Formula, Symmetry, Functional, Average volume per atom [A^3/atom]
double perovskite Cs2AgInF6, Fm-3m, MACE-MPA-0 (machine-learned potential), 19.9
BaSrNBr, R3m, GGA-PBEsol, 26.2
CoCuS₂, "P6̄m2, #187", GGA-PBE, 16.5
ordered Ge₁.₅Si₁.₅N₄, "Imm2, #44", GGA-PBE, 9.3